Compound & Space group & Case & Theory & Remark & Result \\
\hline
hexagonal CdSe & - & pressure: 1 GPa & PET-OMAD-S (machine-learned potential) & without LO-TO splitting & maximum zone-center phonon frequency (no LO-TO splitting) 190 cm^-1 \\
InYAl2N4 & #82 & - & GGA-PBEsol & without LO-TO splitting & maximum zone-center phonon frequency (no LO-TO splitting) 673 cm^-1 \\
3C-SiC & - & +4.5% biaxial strain in (110), no Poisson relaxation & GGA-PBEsol & - & average nearest-neighbor distance 1.922 Å; smallest first-neighbour distance of carbon 1.922 Å; longest C–X distance (X = first-shell neighbor) 1.964 Å \\
GeSiC2 & P-6m2 & -3% uniaxial strain along [1-100], other dimensions held & r2SCAN+D3(BJ) & - & calculated electronic band gap 1.95 eV \\
TiZrN2 & #187 & - & r²SCAN & - & E_form -1.80 eV atom⁻¹ \\
NaInO2 & #194 & using the CuInO2 cell parameters & GGA-PBE & - & electron band mass 0.24 m0 \\
Ru2GeTi & #123 & - & GGA-PBEsol & without LO-TO splitting & maximum zone-center phonon frequency (no LO-TO splitting) 316 cm^-1 \\
CsCl-type ScCu & - & - & DFT-LDA & without LO-TO splitting & maximum zone-center phonon frequency (no LO-TO splitting) 196 cm^-1 \\